Relaxed structures from a DFT study of O at the coincidence interface of Al(111) with Ti-terminated TiN(111)

They can include metastable forms and reference structures, such as a clean host or a free molecule. Learned potentials proposed many of the starting structures, and made any amorphous part.

A slab (Al77N36Ti48, net moment 7.2 μB), relaxed in r2SCAN with the first 37 atoms held:
161
Lattice="9.8873 2.4465 0 -7.0623 7.3394 0 0 0 34.39" pbc="T T F"
N 0.51 1.651 12.613
N 8.289 2.085 12.632
N -2.309 2.472 12.582
N 5.453 2.889 12.619
N 2.589 3.69 12.619
N -0.232 4.516 12.582
N -3.04 5.293 12.582
N 4.727 5.708 12.613
N -5.85 6.095 12.632
N 1.868 6.548 12.632
N -0.93 7.368 12.613
N -3.735 8.148 12.619
Ti 4.965 1.277 13.782
Ti 2.176 2.038 13.782
Ti -0.648 2.907 13.762
Ti 7.121 3.331 13.797
Ti -3.494 3.637 13.762
Ti 4.229 4.073 13.782
Ti 1.372 4.914 13.797
Ti -1.438 5.737 13.762
Ti -4.186 6.482 13.797
Ti 3.514 6.868 13.76
Ti -6.95 7.361 13.76
Ti 0.68 7.838 13.76
Al 3.79 2.463 16.039
Al 6.525 2.105 16.068
Al -1.913 2.465 16.087
Al 0.879 2.618 16.066
Al -0.423 4.862 16.087
Al 5.38 4.905 16.066
Al -3.244 4.954 16.087
Al 2.732 5.011 16.068
Al -1.952 7.204 16.066
Al -4.95 7.612 16.068
Al 9.144 2.447 16.217
Al 1.126 7.108 16.217
Al 3.923 7.62 16.217
Ti 0.024 0.018 6.501
Ti 4.966 1.243 6.499
Ti 2.143 2.056 6.499
Ti -0.682 2.871 6.5
Ti 7.084 3.28 6.5
Ti -3.509 3.687 6.5
Ti 4.259 4.094 6.499
Ti 1.436 4.91 6.501
Ti -1.39 5.728 6.5
Ti -4.214 6.543 6.501
Ti 3.553 6.948 6.501
Ti 0.728 7.766 6.501
N 1.673 0.423 7.645
N -1.152 1.24 7.643
N 6.616 1.65 7.645
N 3.789 2.463 7.646
N 0.965 3.279 7.644
N -1.86 4.094 7.641
N 5.908 4.502 7.644
N -4.687 4.908 7.643
N 3.081 5.317 7.645
N 0.258 6.135 7.643
N -2.567 6.949 7.644
N 2.377 8.172 7.644
Ti 3.319 0.832 8.864
Ti 0.497 1.647 8.862
Ti 8.265 2.057 8.863
Ti -2.329 2.462 8.86
Ti 5.438 2.871 8.864
Ti 2.612 3.687 8.864
Ti -0.212 4.505 8.86
Ti -3.04 5.316 8.86
Ti 4.729 5.723 8.862
Ti -5.863 6.13 8.863
Ti 1.904 6.543 8.863
Ti -0.919 7.359 8.862
N 0.029 0.014 10.134
N 4.968 1.244 10.134
N 2.145 2.052 10.135
N -0.679 2.871 10.124
N 7.09 3.281 10.13
N -3.511 3.683 10.124
N 4.256 4.093 10.135
N 1.431 4.912 10.131
N -1.391 5.729 10.124
N -4.214 6.536 10.131
N 3.549 6.945 10.134
N 0.729 7.77 10.134
Ti -1.146 1.236 11.402
Ti 6.62 1.66 11.4
Ti 3.79 2.462 11.402
Ti 0.968 3.274 11.397
Ti -1.86 4.094 11.385
Ti 5.904 4.5 11.397
Ti -4.692 4.904 11.402
Ti 3.07 5.315 11.4
Ti 0.258 6.141 11.402
Ti -2.565 6.952 11.397
Ti -5.383 7.752 11.4
Ti 2.377 8.171 11.406
Al 5.183 1.636 18.419
Al -0.462 1.651 18.43
Al 2.374 1.675 18.415
Al -1.862 4.099 18.413
Al 0.992 4.101 18.401
Al 3.81 4.096 18.424
Al 6.602 4.077 18.411
Al -0.441 6.534 18.425
Al -3.291 6.561 18.401
Al 5.207 6.562 18.431
Al 2.425 6.539 18.487
Al -6.113 6.592 18.483
Al 0.933 8.957 18.485
Al -0.455 3.295 20.708
Al 2.369 3.294 20.733
Al 5.194 3.282 20.731
Al 8.011 3.287 20.733
Al -4.687 5.743 20.73
Al -1.874 5.736 20.705
Al 0.954 5.729 20.733
Al 6.607 5.731 20.705
Al -3.29 8.187 20.729
Al 0.955 0.857 20.752
Al 3.791 5.728 20.757
Al -0.471 8.173 20.754
Al 2.37 8.18 20.757
Al -1.877 2.486 23.037
Al 0.944 2.492 23.045
Al 3.77 2.488 23.04
Al 9.427 2.491 23.044
Al -3.297 4.926 23.038
Al -0.474 4.937 23.039
Al 5.186 4.925 23.039
Al -1.889 7.378 23.046
Al 0.935 7.377 23.044
Al 3.772 7.371 23.042
Al 6.603 2.486 23.051
Al 2.352 4.943 23.055
Al -4.712 7.37 23.054
Al -0.467 1.687 25.344
Al 2.35 1.672 25.338
Al 5.181 1.678 25.34
Al -1.888 4.124 25.329
Al 0.94 4.135 25.337
Al 3.759 4.121 25.336
Al 6.601 4.114 25.337
Al -3.317 6.566 25.342
Al -0.487 6.569 25.343
Al 5.181 6.56 25.344
Al -6.148 6.557 25.369
Al 2.353 6.593 25.364
Al 0.96 9.003 25.365
Al 3.748 5.771 27.647
Al -0.462 8.201 27.65
Al 0.928 0.851 27.651
Al -0.477 3.329 27.666
Al 2.329 3.264 27.654
Al 5.139 3.345 27.651
Al 7.998 3.299 27.651
Al -1.919 5.743 27.665
Al 6.599 5.736 27.66
Al -4.731 5.757 27.652
Al 0.937 5.76 27.656
Al -3.256 8.206 27.651

A slab (Al77N36Ti48, net moment 7.2 μB), relaxed in r2SCAN with the first 37 atoms held:
161
Lattice="9.8873 2.4465 0 -7.0623 7.3394 0 0 0 34.39" pbc="T T F"
N 0.51 1.651 12.613
N 8.289 2.085 12.632
N -2.309 2.472 12.582
N 5.453 2.889 12.619
N 2.589 3.69 12.619
N -0.232 4.516 12.582
N -3.04 5.293 12.582
N 4.727 5.708 12.613
N -5.85 6.095 12.632
N 1.868 6.548 12.632
N -0.93 7.368 12.613
N -3.735 8.148 12.619
Ti 4.965 1.277 13.782
Ti 2.176 2.038 13.782
Ti -0.648 2.907 13.762
Ti 7.121 3.331 13.797
Ti -3.494 3.637 13.762
Ti 4.229 4.073 13.782
Ti 1.372 4.914 13.797
Ti -1.438 5.737 13.762
Ti -4.186 6.482 13.797
Ti 3.514 6.868 13.76
Ti -6.95 7.361 13.76
Ti 0.68 7.838 13.76
Al 3.79 2.463 16.039
Al 6.525 2.105 16.068
Al -1.913 2.465 16.087
Al 0.879 2.618 16.066
Al -0.423 4.862 16.087
Al 5.38 4.905 16.066
Al -3.244 4.954 16.087
Al 2.732 5.011 16.068
Al -1.952 7.204 16.066
Al -4.95 7.612 16.068
Al 9.144 2.447 16.217
Al 1.126 7.108 16.217
Al 3.923 7.62 16.217
Ti 0.024 0.018 6.502
Ti 4.966 1.243 6.5
Ti 2.143 2.056 6.501
Ti -0.683 2.872 6.501
Ti 7.084 3.28 6.502
Ti -3.51 3.687 6.501
Ti 4.259 4.095 6.5
Ti 1.435 4.91 6.502
Ti -1.39 5.728 6.501
Ti -4.214 6.543 6.502
Ti 3.553 6.949 6.503
Ti 0.728 7.766 6.502
N 1.672 0.423 7.646
N -1.152 1.24 7.643
N 6.615 1.651 7.646
N 3.789 2.464 7.647
N 0.965 3.279 7.645
N -1.86 4.095 7.642
N 5.908 4.502 7.645
N -4.687 4.908 7.644
N 3.081 5.317 7.646
N 0.258 6.135 7.643
N -2.567 6.949 7.645
N 2.377 8.172 7.644
Ti 3.319 0.832 8.865
Ti 0.497 1.647 8.863
Ti 8.265 2.057 8.864
Ti -2.329 2.462 8.861
Ti 5.438 2.871 8.865
Ti 2.612 3.687 8.865
Ti -0.212 4.505 8.861
Ti -3.04 5.317 8.861
Ti 4.729 5.723 8.863
Ti -5.863 6.13 8.864
Ti 1.904 6.543 8.864
Ti -0.92 7.36 8.863
N 0.029 0.014 10.134
N 4.968 1.244 10.135
N 2.145 2.052 10.135
N -0.679 2.871 10.124
N 7.09 3.282 10.13
N -3.511 3.683 10.124
N 4.256 4.093 10.135
N 1.431 4.912 10.131
N -1.392 5.729 10.125
N -4.214 6.536 10.131
N 3.549 6.945 10.134
N 0.729 7.77 10.134
Ti -1.146 1.236 11.402
Ti 6.62 1.66 11.401
Ti 3.79 2.462 11.402
Ti 0.968 3.274 11.398
Ti -1.861 4.093 11.385
Ti 5.904 4.5 11.398
Ti -4.692 4.904 11.402
Ti 3.07 5.315 11.401
Ti 0.258 6.141 11.402
Ti -2.565 6.952 11.398
Ti -5.384 7.753 11.401
Ti 2.377 8.171 11.407
Al -0.472 1.648 18.423
Al 5.176 1.632 18.414
Al 2.367 1.674 18.416
Al -1.87 4.094 18.411
Al 0.986 4.098 18.401
Al 3.801 4.092 18.42
Al 6.591 4.072 18.407
Al -0.444 6.527 18.425
Al -3.298 6.56 18.398
Al 5.199 6.558 18.425
Al 2.418 6.534 18.484
Al -6.124 6.587 18.478
Al 0.927 8.953 18.48
Al 0.951 0.852 20.735
Al -0.459 3.287 20.702
Al 2.365 3.292 20.734
Al 5.183 3.278 20.725
Al 8 3.279 20.717
Al -4.697 5.732 20.725
Al -1.878 5.73 20.703
Al 0.951 5.717 20.737
Al 6.595 5.725 20.698
Al -3.29 8.183 20.723
Al 3.78 5.718 20.758
Al -0.475 8.16 20.752
Al 2.363 8.176 20.751
Al -1.893 2.479 23.023
Al 0.944 2.489 23.036
Al 6.579 2.473 23.035
Al 9.416 2.483 22.996
Al -3.302 4.923 23.022
Al -0.479 4.92 23.043
Al 5.17 4.919 23.045
Al -4.707 7.365 23.035
Al -1.89 7.367 23.044
Al 0.948 7.355 23.042
Al 3.76 2.484 23.05
Al 2.35 4.945 23.086
Al 3.752 7.352 23.053
Al 2.367 1.64 25.308
Al -0.468 1.675 25.302
Al -1.852 4.095 25.339
Al 6.572 4.082 25.305
Al -6.178 6.561 25.279
Al -0.475 6.596 25.318
Al 5.202 6.579 25.332
Al 0.968 8.998 25.297
Al 5.163 1.636 25.395
Al 0.923 4.118 25.367
Al 3.756 4.127 25.399
Al -3.337 6.508 25.363
Al 2.364 6.547 25.532
Al 9.341 2.693 27.622
Al -0.449 3.122 27.682
Al -5.176 6.174 27.715
Al -0.237 8.732 27.699
Al 4.512 2.987 27.762
Al 2.066 4.524 27.791
Al -2.863 4.692 27.769
Al 4.477 5.801 27.777
Al -2.75 7.534 27.79
Al 1.954 1.71 27.944
Al 6.95 4.335 27.924
Al -0.354 5.916 27.888

A slab (Al77N36Ti48, net moment 7.2 μB), relaxed in r2SCAN with the first 37 atoms held:
161
Lattice="9.8873 2.4465 0 -7.0623 7.3394 0 0 0 34.39" pbc="T T F"
N 0.51 1.651 12.613
N 8.289 2.085 12.632
N -2.309 2.472 12.582
N 5.453 2.889 12.619
N 2.589 3.69 12.619
N -0.232 4.516 12.582
N -3.04 5.293 12.582
N 4.727 5.708 12.613
N -5.85 6.095 12.632
N 1.868 6.548 12.632
N -0.93 7.368 12.613
N -3.735 8.148 12.619
Ti 4.965 1.277 13.782
Ti 2.176 2.038 13.782
Ti -0.648 2.907 13.762
Ti 7.121 3.331 13.797
Ti -3.494 3.637 13.762
Ti 4.229 4.073 13.782
Ti 1.372 4.914 13.797
Ti -1.438 5.737 13.762
Ti -4.186 6.482 13.797
Ti 3.514 6.868 13.76
Ti -6.95 7.361 13.76
Ti 0.68 7.838 13.76
Al 3.79 2.463 16.039
Al 6.525 2.105 16.068
Al -1.913 2.465 16.087
Al 0.879 2.618 16.066
Al -0.423 4.862 16.087
Al 5.38 4.905 16.066
Al -3.244 4.954 16.087
Al 2.732 5.011 16.068
Al -1.952 7.204 16.066
Al -4.95 7.612 16.068
Al 9.144 2.447 16.217
Al 1.126 7.108 16.217
Al 3.923 7.62 16.217
Ti 0.024 0.018 6.502
Ti 4.967 1.243 6.5
Ti 2.143 2.056 6.5
Ti -0.682 2.871 6.501
Ti 7.084 3.28 6.501
Ti -3.509 3.687 6.501
Ti 4.259 4.094 6.5
Ti 1.436 4.909 6.502
Ti -1.389 5.727 6.501
Ti -4.213 6.543 6.502
Ti 3.554 6.948 6.503
Ti 0.729 7.766 6.502
N 1.673 0.422 7.645
N -1.152 1.24 7.643
N 6.616 1.65 7.645
N 3.79 2.463 7.647
N 0.966 3.279 7.644
N -1.86 4.094 7.641
N 5.908 4.501 7.644
N -4.686 4.908 7.643
N 3.081 5.317 7.645
N 0.258 6.135 7.643
N -2.566 6.949 7.644
N 2.377 8.172 7.644
Ti 3.319 0.832 8.865
Ti 0.497 1.647 8.862
Ti 8.266 2.056 8.864
Ti -2.328 2.461 8.861
Ti 5.439 2.871 8.865
Ti 2.612 3.687 8.865
Ti -0.212 4.505 8.861
Ti -3.04 5.316 8.861
Ti 4.729 5.723 8.862
Ti -5.863 6.13 8.864
Ti 1.904 6.543 8.864
Ti -0.919 7.359 8.862
N 0.029 0.014 10.134
N 4.968 1.244 10.135
N 2.145 2.052 10.135
N -0.678 2.871 10.124
N 7.09 3.282 10.13
N -3.511 3.683 10.124
N 4.256 4.093 10.135
N 1.431 4.911 10.131
N -1.391 5.729 10.124
N -4.214 6.536 10.131
N 3.549 6.945 10.134
N 0.729 7.77 10.134
Ti -1.146 1.236 11.402
Ti 6.62 1.66 11.4
Ti 3.79 2.462 11.402
Ti 0.968 3.274 11.397
Ti -1.86 4.094 11.385
Ti 5.904 4.5 11.397
Ti -4.692 4.903 11.403
Ti 3.071 5.315 11.401
Ti 0.258 6.141 11.402
Ti -2.565 6.952 11.397
Ti -5.383 7.752 11.4
Ti 2.377 8.171 11.406
Al 5.182 1.64 18.422
Al -0.461 1.65 18.428
Al 2.375 1.672 18.419
Al -1.861 4.095 18.414
Al 0.992 4.099 18.409
Al 3.81 4.093 18.424
Al 6.601 4.074 18.41
Al -0.441 6.528 18.426
Al -3.288 6.563 18.407
Al 5.209 6.559 18.43
Al 2.425 6.534 18.488
Al -6.112 6.591 18.482
Al 0.932 8.958 18.485
Al 0.956 0.854 20.749
Al -0.453 3.291 20.718
Al 2.371 3.292 20.732
Al 5.19 3.286 20.738
Al 8.011 3.289 20.731
Al -4.687 5.739 20.73
Al -1.871 5.731 20.71
Al 0.955 5.726 20.741
Al 6.608 5.728 20.709
Al -3.29 8.185 20.738
Al -0.472 8.174 20.749
Al 3.793 5.725 20.757
Al 2.369 8.18 20.761
Al -1.879 2.488 23.045
Al 0.94 2.488 23.045
Al 3.764 2.48 23.045
Al 6.588 2.483 23.046
Al 9.421 2.494 23.049
Al -3.288 4.927 23.04
Al 2.36 4.928 23.047
Al -1.882 7.373 23.043
Al 0.947 7.372 23.045
Al -0.461 4.929 23.051
Al 5.173 4.919 23.058
Al -4.705 7.392 23.062
Al 3.773 7.373 23.053
Al 5.173 1.667 25.348
Al -1.877 4.128 25.348
Al 6.584 4.119 25.344
Al -6.121 6.577 25.343
Al -3.313 6.564 25.346
Al -0.473 6.556 25.342
Al 2.36 6.566 25.347
Al 5.185 6.556 25.345
Al 0.939 9.012 25.335
Al -0.476 1.683 25.35
Al 2.348 1.701 25.371
Al 0.957 4.111 25.371
Al 3.743 4.105 25.369
Al 0.937 0.869 27.663
Al -0.453 3.31 27.66
Al 5.16 3.304 27.654
Al 7.973 3.296 27.669
Al -4.736 5.709 27.673
Al 0.944 5.74 27.657
Al 3.755 5.735 27.659
Al -1.921 5.791 27.668
Al 6.635 5.756 27.667
Al -3.319 8.219 27.652
Al -0.463 8.18 27.662
Al 2.35 8.224 27.675

A slab (Al77N36OTi48, net moment 7.2 μB), relaxed in r2SCAN with the first 37 atoms held:
162
Lattice="9.8873 2.4465 0 -7.0623 7.3394 0 0 0 34.39" pbc="T T F"
N 0.51 1.651 12.613
N 8.289 2.085 12.632
N -2.309 2.472 12.582
N 5.453 2.889 12.619
N 2.589 3.69 12.619
N -0.232 4.516 12.582
N -3.04 5.293 12.582
N 4.727 5.708 12.613
N -5.85 6.095 12.632
N 1.868 6.548 12.632
N -0.93 7.368 12.613
N -3.735 8.148 12.619
Ti 4.965 1.277 13.782
Ti 2.176 2.038 13.782
Ti -0.648 2.907 13.762
Ti 7.121 3.331 13.797
Ti -3.494 3.637 13.762
Ti 4.229 4.073 13.782
Ti 1.372 4.914 13.797
Ti -1.438 5.737 13.762
Ti -4.186 6.482 13.797
Ti 3.514 6.868 13.76
Ti -6.95 7.361 13.76
Ti 0.68 7.838 13.76
Al 3.79 2.463 16.039
Al 6.525 2.105 16.068
Al -1.913 2.465 16.087
Al 0.879 2.618 16.066
Al -0.423 4.862 16.087
Al 5.38 4.905 16.066
Al -3.244 4.954 16.087
Al 2.732 5.011 16.068
Al -1.952 7.204 16.066
Al -4.95 7.612 16.068
Al 9.144 2.447 16.217
Al 1.126 7.108 16.217
Al 3.923 7.62 16.217
Ti 0.024 0.018 6.502
Ti 4.966 1.243 6.5
Ti 2.143 2.056 6.5
Ti -0.682 2.871 6.501
Ti 7.084 3.28 6.501
Ti -3.51 3.687 6.501
Ti 4.259 4.094 6.5
Ti 1.436 4.909 6.501
Ti -1.39 5.728 6.501
Ti -4.214 6.543 6.501
Ti 3.553 6.948 6.502
Ti 0.728 7.766 6.502
N 1.673 0.423 7.645
N -1.152 1.24 7.643
N 6.615 1.65 7.645
N 3.79 2.463 7.647
N 0.965 3.279 7.644
N -1.86 4.094 7.641
N 5.908 4.502 7.644
N -4.687 4.908 7.643
N 3.081 5.317 7.645
N 0.258 6.135 7.643
N -2.567 6.949 7.644
N 2.377 8.172 7.644
Ti 3.319 0.832 8.865
Ti 0.497 1.647 8.862
Ti 8.265 2.057 8.863
Ti -2.329 2.462 8.86
Ti 5.438 2.871 8.864
Ti 2.612 3.687 8.864
Ti -0.212 4.505 8.86
Ti -3.04 5.316 8.86
Ti 4.729 5.723 8.862
Ti -5.863 6.13 8.863
Ti 1.904 6.543 8.864
Ti -0.919 7.359 8.862
N 0.029 0.014 10.134
N 4.968 1.244 10.135
N 2.145 2.052 10.135
N -0.679 2.871 10.124
N 7.089 3.282 10.13
N -3.511 3.683 10.125
N 4.256 4.093 10.135
N 1.431 4.912 10.131
N -1.391 5.729 10.124
N -4.214 6.536 10.13
N 3.549 6.945 10.134
N 0.729 7.77 10.134
Ti -1.146 1.236 11.402
Ti 6.62 1.659 11.4
Ti 3.79 2.463 11.402
Ti 0.968 3.274 11.397
Ti -1.861 4.094 11.385
Ti 5.904 4.5 11.397
Ti -4.692 4.904 11.402
Ti 3.07 5.315 11.4
Ti 0.258 6.141 11.402
Ti -2.565 6.953 11.398
Ti -5.383 7.753 11.401
Ti 2.377 8.171 11.406
Al 5.188 1.641 18.424
Al -0.459 1.654 18.427
Al 2.378 1.677 18.416
Al -1.859 4.094 18.416
Al 0.996 4.101 18.404
Al 3.814 4.092 18.425
Al 6.604 4.077 18.411
Al -0.439 6.525 18.424
Al -3.288 6.565 18.405
Al 5.209 6.56 18.431
Al 2.427 6.535 18.49
Al -6.115 6.593 18.484
Al 0.937 8.952 18.487
Al -0.446 3.293 20.721
Al 2.378 3.294 20.739
Al 5.195 3.287 20.744
Al 8.017 3.289 20.728
Al -4.683 5.74 20.73
Al -1.863 5.733 20.71
Al 0.962 5.728 20.74
Al 6.611 5.727 20.712
Al -3.281 8.189 20.731
Al 0.961 0.863 20.751
Al 3.805 5.725 20.758
Al -0.46 8.169 20.753
Al 2.375 8.178 20.772
Al -1.865 2.492 23.038
Al 6.599 2.487 23.042
Al 9.437 2.483 23.041
Al -3.281 4.927 23.041
Al -0.452 4.926 23.05
Al -4.688 7.379 23.046
Al -1.874 7.376 23.048
Al 0.954 2.485 23.062
Al 3.778 2.492 23.058
Al 2.372 4.928 23.054
Al 5.201 4.93 23.061
Al 0.954 7.382 23.064
Al 3.782 7.371 23.053
Al 2.354 1.664 25.346
Al 5.18 1.668 25.337
Al -1.87 4.133 25.338
Al -6.096 6.559 25.336
Al -3.287 6.563 25.342
Al -0.467 6.576 25.345
Al 5.215 6.559 25.343
Al 0.956 9.041 25.347
Al -0.48 1.667 25.355
Al 0.951 4.114 25.366
Al 3.792 4.129 25.364
Al 6.634 4.106 25.356
Al 2.354 6.567 25.36
Al -0.513 3.256 27.612
Al 5.264 3.285 27.604
Al 2.35 8.277 27.607
Al 0.955 0.883 27.657
Al 2.427 3.269 27.702
Al -4.691 5.748 27.681
Al 0.888 5.71 27.707
Al 6.585 5.74 27.656
Al -1.877 5.757 27.685
Al 3.781 5.816 27.702
Al -3.293 8.19 27.673
Al -0.435 8.185 27.653
O 2.368 4.937 28.483
